Simulation summary

crystal, space group, system, theory, remark, result
triclinic Ce4F24Na4Rb7Sn, P1, -, r2SCAN+U, the magnetic order is undecided, site magnetic moment (max.) 0.93 μ_B; magnetisation μ_0M 0.05 T; min(E_non-FM) − E_FM 0.0 meV per magnetic atom
triclinic CdGe2O5, P-1, temperature: 1600, "PET-MAD, by classical dynamics", -, mean α_L (300–1600 K) from uMLIP molecular dynamics 11.3 10⁻⁶/K
tetragonal Au2Ca4O8Sr, I4/mmm, -, r2SCAN meta-GGA, -, total magnetic moment per atom 0.00 μ_B/atom
SrAu2Se2, I41/amd, -, r2SCAN meta-GGA, with most of the surface rearranged, elongation of the crystal's equilibrium form 1; degree of flatness of the equilibrium particle shape 1.07; proportion of the equilibrium particle surface occupied by the dominant facet type 40 %; area-averaged γ of the equilibrium crystal shape (ECS) 0.38 J/m²; E_form (5 nm NP) -0.883 eV atom⁻¹; Wulff shape sphericity Ψ 0.93